Calculated properties

[r2SCAN meta-GGA] amorphous InGaZnO4 (cooled at 270 K/ps), 11 non-hydroxyl O atoms (those within 4 Å of the defect) at interstitial H (charge +1; as a hydroxyl; nearest metals Zn at 2.6 Å, Ga at 2.7 Å, In at 2.7 Å, Zn at 2.7 Å and Zn at 2.8 Å) (remark: not checked against measurements; a learned potential made the glass; without the cell's charged background, about 0.2 eV higher per unit of positive charge): average initial-state O 1s BE shift vs. the same atoms in the defect-free cell = 0.04 eV